Calculated properties

formula & space group & system & theory & remark & result \\
\hline
alpha-oxygen (O) & - & input structure in space group C2/c & HSE06+D3(BJ) & - & largest spin moment on one atom 0.830 μB; energy relative to the C2/m structure -0.47 meV/atom \\
UFe4Al & F-43m & - & rMS-RPBEl & doubtful & formation energy 0.0 eV per atom \\
ordered Mo$_{0.125}$W$_{0.875}$ & P4/mmm, tetragonal & - & BEEF-vdW & - & density of states within about 0.2 eV of the Fermi level 0.505 states/eV per atom \\
C$_{2}$HgN$_{2}$Se$_{2}$ & P2$_{1}$/c, monoclinic & - & r2SCAN+D3(BJ) & - & volume 21 Å³ per atom \\